monoclinic Al₂Ga₄N₅P (space group Cm), external pressure of 6 GPa by LAK -> calculated band-gap energy 0.9 eV
MgGa2SnO6 (space group P-3m1) by LDA (remark: doubtful: it relaxed to a cell whose proportions differ from the given one's by over 8%) -> harmonic mean of the directional hole effective masses 0.783 mₑ
triclinic Ir₈Te₅S₇ (space group P1), +1.2% (001) biaxial strain by r²SCAN -> lowest photon energy hν with α ≥ 10 μm⁻¹ 1.078 eV, optical reflectivity at a wavelength of 589 nm 49.29 %, index of refraction at 589 nm 4.329, extinction coefficient at 589 nm 2.397, index of refraction at 193 nm 1.770, extinction coefficient at 193 nm 2.122
rhombohedral Hf₆NO (space group R3̄), external pressure of 6 GPa by SevenNet-0 (machine-learned potential) -> V/N 17 Å³/atom
corundum-type V2O3 (space group R-3c), +1% biaxial strain in the (11-20) plane by PBEsol -> average DOS within approximately ±0.2 eV of the Fermi level 0.306 states/eV per atom, spin polarisation near the Fermi level 14.88 %, largest single-site spin moment (m_max) 1.018 μB [lab value: unstrained V2O3 (R-3c): ordered moment 1.2 μB (for V)]
copper aluminate spinel, uniaxially strained by -0.5% along [001] by HSE06 -> magnetization M 0.1 μB/atom
cubic CuPt (space group Pm3̄m) by mBEEF -> V/N 13 Å³/atom
Ti3Ru2NiGa2Al (space group Amm2) by BEEF-vdW -> average DOS within approximately ±0.2 eV of the Fermi level 0.723 states/eV per atom
Na2MgSnSSe3 (space group Cm) by HSE06 -> calculated min. direct gap 2.209 eV
orthorhombic GaFe₂Mn₄Ge (space group Pmmm) by PBEsol+DMFT -> maximum long-time d-shell magnetic moment in the paramagnetic phase 2.124 μB, max. d-shell μ_inst 2.752 μB
orthorhombic NbTiSi₄ (space group F222) by PBEsol -> calculated band-gap energy 0.0 eV
trigonal germanium carbide (GeC) (space group P3m1), external pressure of 5 GPa by PET-OMat-S (machine-learned potential) -> lowest optical-branch frequency at the BZ center (negative for an imaginary mode) 100.1 cm⁻¹
orthorhombic Al₃Ga₂Sc₃N₈ (space group Cmm2) by PBEsol -> V/N 12 Å³/atom
tetragonal GaAu₃Eu (space group I4mm) by MACE-MPA-0 (machine-learned potential) (remark: doubtful: it relaxed to a cell whose proportions differ from the given one's by over 8%) -> V/N 22 Å³/atom
cubic cadmium polonide (CdPo) (space group F4̄3m) by optB88-vdW -> E_form -0.3 eV/atom
trigonal Ga₂TaZr₃ (space group P3̄m1), constrained to the Zr₃TaSn₂ lattice by r²SCAN -> average DOS within approximately ±0.2 eV of the Fermi level 0.881 states/eV per atom